DFT results

A (112̄0)-oriented surface of LuScPCl in #160 (thickness t = 7.6 Å) was studied in WC, where its density of states within about 0.2 eV of the Fermi level equals 0.551 states/eV per atom.

Within PW91, a (001)-oriented surface of TaW₂ in #69 (thickness t = 13.5 Å) is found to have a density of states within about 0.2 eV of the Fermi level of 0.603 states/eV per atom.

Within vdW-DF-C09, GeGa2Te4 in R3m (remark: doubtful) is found to have a density of states within about 0.2 eV of the Fermi level of 0.273 states/eV per atom.

Within PBE, MoRu in P-6m2 is found to have a density of states within about 0.2 eV of the Fermi level of 0.896 states/eV per atom and a mean Fermi velocity of 5.182 10⁵ m/s.

Within r2SCAN, a (010)-oriented surface of ordered PdSi₀.₅Ge₀.₅ in #26 (thickness t = 12.3 Å) is found to have a density of states within about 0.2 eV of the Fermi level of 0.402 states/eV per atom.

Within optB88-vdW, CaPd₂Ge₂ in #139 is found to have a density of states within about 0.2 eV of the Fermi level of 0.541 states/eV per atom.

The (110) surface of MnFe2Si in Fm-3m (7.7 Å film) was studied in PBEsol (remark: doubtful), where its density of states within about 0.2 eV of the Fermi level equals 0.941 states/eV per atom, its spin polarisation near the Fermi level equals 41.41 % and its largest spin moment on one atom equals 2.524 μB.

Rb3Bi in P63/mmc was studied in LDA (remark: doubtful), where its density of states within about 0.2 eV of the Fermi level equals 0.103 states/eV per atom.

Within r2SCAN, a (111)-oriented surface of Cu3Au-type MnPt₃ (thickness t = 6.8 Å) is found to have a density of states within about 0.2 eV of the Fermi level of 0.829 states/eV per atom, a spin polarisation near the Fermi level of -15.33 % and a largest spin moment on one atom of 4.302 μB.

Within r2SCAN, a (10-10) film of TiCrSb2 (about 14 Å thick) (remark: doubtful) is found to have a density of states within about 0.2 eV of the Fermi level of 0.439 states/eV per atom, a spin polarisation near the Fermi level of -24.01 % and a largest spin moment on one atom of 3.194 μB.

Au3CuIn2 in P4mm was studied in WC, where its density of states within about 0.2 eV of the Fermi level equals 0.301 states/eV per atom.

A (010)-oriented surface of ordered TaAs₀.₅P₀.₅ in #44 (thickness t = 5.1 Å) was studied in PW91, where its density of states within about 0.2 eV of the Fermi level equals 0.776 states/eV per atom.